DFT results

intermetallic ScNiSn (#62) by r2SCAN → enthalpy of formation -0.65 eV per atom